Computed values

compound, system, functional, remark, core-level Hf 4f7/2 binding-energy shift (relative to the substrate's own line) [eV], initial-state part of the Hf 4f7/2 shift (relative to the substrate's own line) [eV], final-state (screening) part of the Hf 4f7/2 shift (relative to the substrate's own line) [eV]
monoclinic HfO2(-111) hydroxylated to 2.3 bridged and 2.3 terminal OH groups/nm², "surface Hf atom (bonded to 6 O, and to Cl of the adsorbate; 1.5 Å below the adsorbate-free surface's top heavy atom) beside intact adsorbed SiH3Cl, coverage 0.76 per nm²", r²SCAN ΔSCF on r²SCAN+rVV10 geometries, "its lab check passed, but had no case like this; partly dissociated, with a bond stretched by over 18%; at best metastable, as a reacted form is lower; less sure for a transition metal in a compound", 0.21, 0.12, 0.09